Computed values

r²SCAN+rVV10//rev-vdW-DF2 predicts that Co(0001) with an adlayer of Si atoms (0.85 nm² cell) (remark: not checked against measurements; lies above a mixture of thinner and denser layers in rev-vdW-DF2; its magnetic state may differ from rev-vdW-DF2's) has an average formation energy per adsorbate at a coverage of 4.7 nm⁻², relative to gas-phase SiH$_4$ and H$_2$ of -0.58 eV, an average formation energy per adsorbate at a coverage of 7.1 nm⁻², relative to gas-phase SiH$_4$ and H$_2$ of -0.69 eV and an average formation energy per adsorbate at a coverage of 9.4 nm⁻², relative to gas-phase SiH$_4$ and H$_2$ of -0.70 eV.
rev-vdW-DF2 predicts that adsorbed layer of W atoms on Si-terminated tetragonal WSi$_2$(112) (1.24 nm² cell) (remark: not checked against measurements; lies above a mixture of thinner and denser layers in rev-vdW-DF2) has a ΔE$_f$ per adsorbate at 4.8 nm^-2 vs. W(s), mean of 1.17 eV.
RPBE//rev-vdW-DF2 predicts that SiF(ads) on Mo(111) (1.2 nm² cell) has an adlayer formation energy per adsorbate at 12.5 nm⁻², from HF(g), SiH$_4$(g) and H$_2$(g) of -1.81 eV.
optB88-vdW//rev-vdW-DF2 predicts that an adlayer of atomic I on Si-terminated C49-TiSi2(021) (axes a < c < b) (1.36 nm² cell) (remark: not checked against measurements) has a ΔE$_f$ per adsorbate at 0.7 nm^-2 vs. I2(g), mean of -1.67 eV, a ΔE$_f$ per adsorbate at 1.5 nm^-2 vs. I2(g), mean of -1.66 eV, a ΔE$_f$ per adsorbate at 2.2 nm^-2 vs. I2(g), mean of -1.63 eV, a ΔE$_f$ per adsorbate at 2.9 nm^-2 vs. I2(g), mean of -1.56 eV, a ΔE$_f$ per adsorbate at 3.7 nm^-2 vs. I2(g), mean of -1.53 eV and a ΔE$_f$ per adsorbate at 5.9 nm^-2 vs. I2(g), mean of -1.46 eV.
RPBE//rev-vdW-DF2 gives an adlayer of N(CH3)2 on Al/Co-terminated CoAl(110) (0.91 nm² cell) (remark: not checked against measurements) an adlayer formation energy per adsorbate at 1.1 nm⁻², from CH$_4$(g), NH$_3$(g) and H$_2$(g) of 2.47 eV, an adlayer formation energy per adsorbate at 2.2 nm⁻², from CH$_4$(g), NH$_3$(g) and H$_2$(g) of 2.48 eV, an adlayer formation energy per adsorbate at 3.3 nm⁻², from CH$_4$(g), NH$_3$(g) and H$_2$(g) of 2.61 eV and an adlayer formation energy per adsorbate at 4.4 nm⁻², from CH$_4$(g), NH$_3$(g) and H$_2$(g) of 2.67 eV.
rev-vdW-DF2 predicts that Cu(111) with an adlayer of Si atoms (0.9 nm² cell) (remark: at best metastable in rev-vdW-DF2) has an average formation energy per adsorbate at a coverage of 15.5 nm⁻², relative to gas-phase SiH$_4$ and H$_2$ of -0.25 eV, an average formation energy per adsorbate at a coverage of 16.6 nm⁻², relative to gas-phase SiH$_4$ and H$_2$ of -0.17 eV and an average formation energy per adsorbate at a coverage of 17.7 nm⁻², relative to gas-phase SiH$_4$ and H$_2$ of -0.06 eV.
RPBE//rev-vdW-DF2 predicts that an adlayer of atomic N on Ni/Si-terminated NiSi(111) (1.16 nm² cell) (remark: not checked against measurements) has a ΔE$_f$ per adsorbate at 0.9 nm^-2 vs. N$_2$(g), mean of -0.29 eV and a ΔE$_f$ per adsorbate at 3.5 nm^-2 vs. N$_2$(g), mean of -0.25 eV.
optB88-vdW//rev-vdW-DF2 gives an adlayer of TaCp on N-terminated ε-TaN(10-11) (1.12 nm² cell) (remark: not checked against measurements) an E$_{form}$ per adsorbate (mean, 0.9 nm⁻², reference states Ta(s), CH$_4$(g), H$_2$(g)) of 3.89 eV, an E$_{form}$ per adsorbate (mean, 1.8 nm⁻², reference states Ta(s), CH$_4$(g), H$_2$(g)) of 3.85 eV, an E$_{form}$ per adsorbate (mean, 2.7 nm⁻², reference states Ta(s), CH$_4$(g), H$_2$(g)) of 3.90 eV, an E$_{form}$ per adsorbate (mean, 3.6 nm⁻², reference states Ta(s), CH$_4$(g), H$_2$(g)) of 3.93 eV and an E$_{form}$ per adsorbate (mean, 4.5 nm⁻², reference states Ta(s), CH$_4$(g), H$_2$(g)) of 4.54 eV.
optB88-vdW//rev-vdW-DF2 gives adsorbed layer of P atoms on Si-terminated tetragonal MoSi$_2$(112) (1.24 nm² cell) (remark: not checked against measurements; the surface itself rearranges; lies above a mixture of thinner and denser layers in rev-vdW-DF2; may be far too high, as forms that rebuild the surface were set aside) an average formation energy per adsorbate at a coverage of 12.1 nm⁻², relative to gas-phase PH$_3$ and H$_2$ of -0.36 eV.
r²SCAN+rVV10//rev-vdW-DF2 predicts that MeCp-covered Ir(211) (1.09 nm² cell) (remark: not checked against measurements) has an average formation energy per adsorbate at a coverage of 0.9 nm⁻², relative to gas-phase CH$_4$ and H$_2$ of 3.98 eV, an average formation energy per adsorbate at a coverage of 1.8 nm⁻², relative to gas-phase CH$_4$ and H$_2$ of 4.14 eV and an average formation energy per adsorbate at a coverage of 2.7 nm⁻², relative to gas-phase CH$_4$ and H$_2$ of 4.40 eV.
optB88-vdW//rev-vdW-DF2 predicts that an adlayer of atomic P on Rh(111) (1.01 nm² cell) has an average formation energy per adsorbate at a coverage of 13.9 nm⁻², relative to gas-phase PH$_3$ and H$_2$ of -1.16 eV and an average formation energy per adsorbate at a coverage of 15.9 nm⁻², relative to gas-phase PH$_3$ and H$_2$ of -0.99 eV.
optB88-vdW//rev-vdW-DF2 gives an adlayer of CH3CH(CH2)CH3 on Al/Ni-terminated NiAl(110) (0.94 nm² cell) (remark: not checked against measurements) an average formation energy per adsorbate at a coverage of 1.1 nm⁻², relative to gas-phase CH$_4$ and H$_2$ of 2.52 eV, an average formation energy per adsorbate at a coverage of 2.1 nm⁻², relative to gas-phase CH$_4$ and H$_2$ of 2.43 eV, an average formation energy per adsorbate at a coverage of 3.2 nm⁻², relative to gas-phase CH$_4$ and H$_2$ of 2.43 eV, an average formation energy per adsorbate at a coverage of 4.3 nm⁻², relative to gas-phase CH$_4$ and H$_2$ of 2.41 eV and an average formation energy per adsorbate at a coverage of 5.3 nm⁻², relative to gas-phase CH$_4$ and H$_2$ of 2.76 eV.
RPBE//rev-vdW-DF2 gives an adlayer of CN on Si-terminated IrSi(011) (axes b < a < c) (1.57 nm² cell) (remark: not checked against measurements; the surface itself rearranges; at best metastable in rev-vdW-DF2) an adlayer formation energy per adsorbate at 12.7 nm⁻², from CH$_4$(g), NH$_3$(g) and H$_2$(g) of 3.79 eV.
RPBE//rev-vdW-DF2 gives an adlayer of CH3O on Al-terminated RuAl(100) (1.07 nm² cell) (remark: not checked against measurements; the surface itself rearranges) an adlayer formation energy per adsorbate at 9.3 nm⁻², from CH$_4$(g), H$_2$O(g) and H$_2$(g) of 0.69 eV.
rev-vdW-DF2 gives Si-terminated CoSi$_2$(111) with an adlayer of CN (1.12 nm² cell) (remark: not checked against measurements; the surface itself rearranges; at best metastable in rev-vdW-DF2; lies above a mixture of thinner and denser layers in rev-vdW-DF2) an adlayer formation energy per adsorbate at 12.6 nm⁻², from CH$_4$(g), NH$_3$(g) and H$_2$(g) of 3.17 eV.
rev-vdW-DF2 predicts that an adlayer of EtCp on Al/Ir-terminated IrAl(110) (1.02 nm² cell) (remark: not checked against measurements) has an average formation energy per adsorbate at a coverage of 1.0 nm⁻², relative to gas-phase CH$_4$ and H$_2$ of 5.67 eV, an average formation energy per adsorbate at a coverage of 2.0 nm⁻², relative to gas-phase CH$_4$ and H$_2$ of 5.61 eV, an average formation energy per adsorbate at a coverage of 2.9 nm⁻², relative to gas-phase CH$_4$ and H$_2$ of 5.98 eV and an average formation energy per adsorbate at a coverage of 3.9 nm⁻², relative to gas-phase CH$_4$ and H$_2$ of 6.21 eV.
rev-vdW-DF2 gives an N,N'-dimethylacetamidinate (Me-amd) adlayer on Al/Sc-terminated Al$_3$Sc(111) (1.16 nm² cell, Me-amd: N,N'-dimethylacetamidinate) (remark: not checked against measurements) an adlayer formation energy per adsorbate at 0.9 nm⁻², from CH$_4$(g), NH$_3$(g) and H$_2$(g) of 2.73 eV, an adlayer formation energy per adsorbate at 1.7 nm⁻², from CH$_4$(g), NH$_3$(g) and H$_2$(g) of 2.70 eV, an adlayer formation energy per adsorbate at 2.6 nm⁻², from CH$_4$(g), NH$_3$(g) and H$_2$(g) of 2.75 eV and an adlayer formation energy per adsorbate at 3.4 nm⁻², from CH$_4$(g), NH$_3$(g) and H$_2$(g) of 3.10 eV.
r²SCAN+rVV10//rev-vdW-DF2 predicts that an adlayer of atomic B on Ru(10-15) (1.35 nm² cell) (remark: the surface itself rearranges; may be far too high, as forms that rebuild the surface were set aside) has an average formation energy per adsorbate at a coverage of 17.7 nm⁻², relative to gas-phase BH$_3$ and H$_2$ of -1.55 eV and an average formation energy per adsorbate at a coverage of 20.7 nm⁻², relative to gas-phase BH$_3$ and H$_2$ of -1.48 eV.
rev-vdW-DF2 gives Si-terminated TaSi$_2$(10-12) with an adlayer of SiF (1.53 nm² cell) (remark: not checked against measurements; the surface itself rearranges; lies above a mixture of thinner and denser layers in rev-vdW-DF2) an adlayer formation energy per adsorbate at 5.9 nm⁻², from HF(g), SiH$_4$(g) and H$_2$(g) of -1.62 eV.
r²SCAN+rVV10//rev-vdW-DF2 gives an adlayer of CN on Si-terminated NbSi2(10-12) (1.53 nm² cell) (remark: not checked against measurements; the surface itself rearranges; lies above a mixture of thinner and denser layers in rev-vdW-DF2) an adlayer formation energy per adsorbate at 11.1 nm⁻², from CH$_4$(g), NH$_3$(g) and H$_2$(g) of 2.78 eV.
RPBE//rev-vdW-DF2 gives CH$_3$O on RhAl(110) with mixed Al/Rh termination (1.01 nm² cell) (remark: not checked against measurements) an adlayer formation energy per adsorbate at 1.0 nm⁻², from CH$_4$(g), H$_2$O(g) and H$_2$(g) of 1.06 eV, an adlayer formation energy per adsorbate at 2.0 nm⁻², from CH$_4$(g), H$_2$O(g) and H$_2$(g) of 1.06 eV, an adlayer formation energy per adsorbate at 4.0 nm⁻², from CH$_4$(g), H$_2$O(g) and H$_2$(g) of 1.07 eV, an adlayer formation energy per adsorbate at 5.9 nm⁻², from CH$_4$(g), H$_2$O(g) and H$_2$(g) of 1.14 eV and an adlayer formation energy per adsorbate at 6.9 nm⁻², from CH$_4$(g), H$_2$O(g) and H$_2$(g) of 1.17 eV.
RPBE//rev-vdW-DF2 gives O-covered Mo$_5$Si$_3$(110) surface with Si termination (atomic O adlayer) (1.01 nm² cell) (remark: not checked against measurements; lies above a mixture of thinner and denser layers in rev-vdW-DF2) a ΔE$_f$ per adsorbate at 11.9 nm^-2 vs. O$_2$(g), mean of -2.93 eV.
r²SCAN+rVV10//rev-vdW-DF2 predicts that a layer of atomically adsorbed fluorine on the Si termination of ZrSi$_2$(021) (axis convention c < a < b) (0.92 nm² cell) (remark: not checked against measurements; the surface itself rearranges) has a ΔE$_f$ per adsorbate at 6.6 nm^-2 vs. F$_2$(g), mean of -4.35 eV, a ΔE$_f$ per adsorbate at 10.9 nm^-2 vs. F$_2$(g), mean of -4.30 eV and a ΔE$_f$ per adsorbate at 13.1 nm^-2 vs. F$_2$(g), mean of -4.27 eV.
rev-vdW-DF2 predicts that a layer of adsorbed CH on the Al-terminated γ-TiAl(110) slab (1.37 nm² cell) (remark: not checked against measurements) has an average formation energy per adsorbate at a coverage of 0.7 nm⁻², relative to gas-phase CH$_4$ and H$_2$ of 0.69 eV, an average formation energy per adsorbate at a coverage of 2.2 nm⁻², relative to gas-phase CH$_4$ and H$_2$ of 0.67 eV, an average formation energy per adsorbate at a coverage of 4.4 nm⁻², relative to gas-phase CH$_4$ and H$_2$ of 0.82 eV and an average formation energy per adsorbate at a coverage of 6.6 nm⁻², relative to gas-phase CH$_4$ and H$_2$ of 1.04 eV.